Formula	Case	Method	Remark	¹⁷O C_Q [MHz]
amorphous In-Ga-O with In:Ga = 2:1	O atom (bonded to 4 In; 3.85 Å from the defect) at an O vacancy holding two H (charge 0; as two H on metals; the missing O was bonded to 1 In and 2 Ga; nearest metals Ga at 2.0 Å, Ga at 2.1 Å, In at 2.4 Å, In at 2.9 Å and Ga at 3.6 Å)	HSE06 on r²SCAN geometries	such values missed their lab check; a learned potential made the glass; the sign means little, as η is near 1	-1.86
a-InGaZnO (In:Ga:Zn = 3:2:1)	O atom (bonded to 2 In, 1 Ga and 1 Zn; 3.26 Å from the defect) at an O vacancy (charge +2; the missing O was bonded to 1 In, 1 Ga and 1 Zn; nearest metals In at 2.2 Å, Ga at 2.5 Å, Zn at 2.7 Å, Zn at 2.7 Å and In at 3.5 Å)	LAK on r²SCAN geometries	such values missed their lab check; a learned potential made the glass	-2.13